Calculations on an O atom (bonded to 3 Ga; 3.59 Å from the defect) at an O vacancy holding two H (charge 0; as two H on metals; the missing O was bonded to 3 Ga; nearest metals Ga at 1.8 Å, Ga at 1.8 Å, Ga at 2.5 Å, Ga at 3.1 Å and Ga at 3.5 Å) in Ga₂O₃ in the amorphous phase with HSE06 on r²SCAN geometries (remark: such values missed their lab check; a learned potential made the glass) yield a NQCC C_Q for ¹⁷O of 5.25 MHz. Calculations on an O atom (bonded to 1 Ga and 2 Zn at 1.80 to 1.97 Å) in low-density amorphous structure of InGaZnO₄ at 4.75 grams per cubic centimetre (pristine, quenched model 4) with r2SCAN meta-GGA (remark: such values missed their lab check; a learned potential made the glass) yield a NQCC C_Q for ¹⁷O of 4.68 MHz and an electric field gradient asymmetry parameter of 0.35. Calculations on interstitial N in 4H-SiC [P63mc] (net spin 0 μB at charge +1 and 1 μB at charge 0) with HSE06 + one-dimensional multiphonon theory (remark: depends on where the coupling is taken; such values missed their lab check badly, and real capture can be far faster) yield a direct multiphonon hole capture cross-section at room temperature, charge state 0 of 1.4e-16 cm², a direct multiphonon hole capture cross-section at 150 K, charge state 0 of 1.8e-16 cm², a direct multiphonon hole capture cross-section at 450 K, charge state 0 of 1.5e-16 cm², a hole trapping coefficient at room temperature via direct multiphonon emission, trap charge state 0 prior to capture of 1.3e-09 cm³/s and an E_a of the hole-capture cross-section σ_p(T) around 300 K (initial charge state q = 0) of 0.00 eV. With HSE06-D3(BJ)//r²SCAN+rVV10 with a CCSD(T) cluster correction, we obtain for the etch step (*O)3Si(OH) + HCl(g) → (*O)3SiCl + H2O(g) (HCl replacing OH) on amorphous SiO2 with 1.4 free OH per nm² (at the Si that starts bonded to O at 1.62, O at 1.64, O at 1.64 and O at 1.66 Å, whose 1.62 Å bond breaks, 1.45 nm² cell) (remark: not checked against measurements; one patch of a glass that a learned potential made; one site of one small amorphous model; other bonds change too; the surface is metastable, as it has a lower form) a reaction energy from separated reactants to separated products of 0.15 eV, an E(adsorbed products) − E(separated reactants) of -0.17 eV and a desorption energy of the gas-phase product of 0.31 eV. Calculations on the aqueous cleavage of the Ge-Ge bond of GeF3-GeH3 (a cluster model of germanium) by HF (3 further explicit waters, etchant at 1 mol/L, associative path) with ωB97M-V/SMD//B3LYP-D4 (remark: this method missed its lab check) yield an electronic energy ΔE of the prereaction complex referenced to the free reactants of -20.8 kJ/mol, an E_el(TS1) − E_el(separated reactants) for Ge–F bond formation with H transfer of -20.9 kJ/mol, an electronic energy ΔE of the addition intermediate referenced to the free reactants of -43.1 kJ/mol, an electronic energy of the second transition state relative to the separated reactants (Ge-O forms, Ge-Ge breaks and H transfer) of 132.4 kJ/mol and an electronic energy of the product complex relative to the isolated reactants of -27.5 kJ/mol. With DD-PBE0, we obtain for an interstitial O2 molecule in amorphous In-Ga-Zn oxide (In:Ga:Zn = 2:1:1) (remark: a learned potential made the glass; not checked against measurements, and a related check on crystals missed) a standard deviation over sites beside voids of the effective correlation energy U of 0.44 eV. With transition-state theory on HSE06-D3(BJ)//r²SCAN+rVV10, we obtain for HfCl4 adsorbed on a full inhibitor layer of ethanol (bound by EtOH + OH* → C2H5O* + H2O; 4.5 per nm²) on hydroxylated monoclinic ZrO2(-111), with 4.5 bridging OH per nm² (1.33 nm² cell, gas at 10 Pa) (remark: not checked against measurements; with estimated vibrations) a log10 θ_eq of the intact molecule at 250 °C, neglecting reactions of -7.6. With PBEsol ΔSCF on r²SCAN geometries, we obtain for a substitutional carbon dopant (CGe) in Ge (germanium) (at the measured lattice, charge 0, atom: Ge with 1 C at 2.10 Å and 3 Ge at 2.50 Å, 2.1 Å from the defect) (remark: such values missed their lab check; one k-point can split like atoms by about 0.3 eV) a Ge 2p core-level shift relative to the perfect crystal of 0.31 eV. Calculations on vacancy-compensated antipolar Pbca-ZrO₂ (3.12 cation% Gd, 3.12 cation% Sc, 1.56% of O sites vacant) (σ = 0, single SQS configuration, Zr₃₀GdScO₆₃) with r²SCAN+rVV10 yield an effective coordination number of O of 3.4 and a mean bond length at O sites of 2.147 Å. With scalar-relativistic r²SCAN, we obtain for a neutral Hf atom interacting with a neutral Re atom in vacuum (lowest-energy state found, separate α and β spatial orbitals) a ⟨S²⟩ value at R = 0.45 Å of 1.77, a ⟨S²⟩ value at R = 0.5 Å of 1.76, a ⟨S²⟩ value at R = 0.6 Å of 0.75, a ⟨S²⟩ value at R = 0.7 Å of 0.75, a ⟨S²⟩ value at R = 0.8 Å of 0.75 and a ⟨S²⟩ value at R = 0.9 Å of 0.75. Calculations on the reaction cyclo[CH2CH2CHCHCH]* → CpH* + H* on Al-terminated θ-CuAl2(001) with r²SCAN+rVV10//rev-vdW-DF2 (remark: not checked against measurements) yield a surface reaction energy ΔE, each adsorbate in its own cell of 0.40 eV. With transition-state theory on rev-vdW-DF2//r²SCAN+rVV10, we obtain for the reaction benzaldehyde → C7H6O* (in which its C bonds to the surface's N) on clean TiN (100) facet (cell footprint 1.16 nm², gas pressure set to 10 Pa) (remark: this method missed its lab check on sticking probabilities; the product can fall back, so it assumes a further step that takes 1 s) a common logarithm of the net per-site reaction rate in s⁻¹ at 150 °C, competition from other reactions ignored of -9.4, a common logarithm of the net per-site reaction rate in s⁻¹ at 250 °C, competition from other reactions ignored of -7.6, a common logarithm of the net per-site reaction rate in s⁻¹ at 350 °C, competition from other reactions ignored of -6.7 and a common logarithm of the net per-site reaction rate in s⁻¹ at 450 °C, competition from other reactions ignored of -7.5.